r2SCAN with a full core hole gives an O atom (neighbours In at 2.04 Å (which has 6 O), In at 2.09 Å (6 O), In at 2.09 Å (5 O)) in indium zinc oxide (amorphous, 5 In per 1 Zn) (quenched, defect-free, sample ID 5, 1 eV broadening applied, energy calibrant: measured ZnO peak) (remark: not checked against measurements; a learned potential made the glass) an oxygen K-edge photoabsorption cross section at peak 1 of 4 of 0.94 Mb, a maximum cross-section σ_max of O K-edge absorption peak 2 of 4 of 0.72 Mb, a peak absorption cross section σ_peak at the oxygen K edge (3rd peak out of 4) of 0.71 Mb and an O K-edge absorption cross section at the 4th of 4 peaks of 0.51 Mb.
LAK on r2SCAN geometries gives an O atom (bonded to 3 In; 3.23 Å from the defect) at an O vacancy (charge 0; the missing O was bonded to 4 In; nearest metals In at 1.6 Å, In at 1.9 Å, In at 2.0 Å, In at 2.7 Å and In at 3.6 Å) in amorphous In-Ga-Zn oxide (In:Ga:Zn = 4:1:1) (remark: such values missed their lab check; a learned potential made the glass) a C_Q (e²qQ/h) of ¹⁷O of 4.92 MHz.
rev-vdW-DF2 predicts that an ordered monolayer of the thiol C6HF5S (R-SH → RS* + ½ H2, R = pentafluorophenyl) on bare Ru(0001) surface (3.97 molecules/nm², 2 per cell) (remark: not checked against measurements) has an energy change per molecule on reaction of the gas with the uncoated surface (negative if energy is released) of -2.36 eV, an area-normalized reaction energy with respect to the uncoated substrate and the vapor (negative values favorable) of -9.4 eV/nm² and a work function Φ of the uncoated substrate of 5.34 eV.
DD-PBE0 on r2SCAN geometries gives an extra Ru atom in amorphous TeO2 (charge -1, Fermi level at mid-gap, mean over cells' lowest sites) (remark: not checked against measurements; a learned potential made the glass) an incorporation energy relative to an isolated Ru atom of -3.66 eV.
rev-vdW-DF2 predicts that the dissociation of SiH3N(CH3)2* into N(CH3)2* and SiH3* on the Co/Si-terminated CoSi(100) surface precovered with 13.7 Si atoms per nm² (1.17 nm² of surface per periodic cell) (remark: this method missed its lab check on clean surfaces' barriers) has a forward activation barrier from the adsorbed reactant of 0.43 eV and a transition-state energy referenced to the vapour-phase reactant of -0.53 eV.
r2SCAN predicts that Ti_Cd in zinc-blende cadmium(II) telluride (lowest-energy configuration for each charge state) (remark: not checked against measurements) has a relaxation volume in charge state 0 of -2.6 Å³, a slope of the defect formation energy versus biaxial strain in the (001) plane (tensile positive) for charge state 0 of 4 meV/% and a strain derivative of the defect formation energy under uniaxial tension along [110], charge state 0 of 2 meV/%.
PBEsol ΔSCF on r2SCAN+rVV10 geometries gives a surface Ti atom (bonded to H and 5 O; 1.0 Å below the adsorbate-free surface's top heavy atom) beside the adsorbed product of the step H2 → H* + H* (H2 dissociates at a bond to H) on bare (110) surface of rutile TiO2 (adsorption density 0.87 nm⁻²) (remark: the product may have lower forms; less sure, as electrons probably drifted into a level that the hole pulls down; less sure for a transition metal in a compound) a XPS chemical shift of Ti 2p3/2 from the substrate component of -0.24 eV.
r2SCAN predicts that brittle cleavage parallel to the (111) crystallographic plane of cubic PbSe (lead monoselenide) (No. 225) (complementary Se- and Pb-terminated surfaces, initial interplanar distance 1.78 Å at the cleavage plane) (remark: on a k-mesh that may miss the band edges) has a calculated Eg (rigid opening δ = 1.05 Å) of 0.37 eV, a calculated Eg (rigid opening δ = 1.4 Å) of 0.00 eV, a calculated Eg (rigid opening δ = 1.9 Å) of 0.00 eV, a calculated Eg (rigid opening δ = 2.6 Å) of 0.00 eV and a calculated Eg (rigid opening δ = 3.6 Å) of 0.00 eV.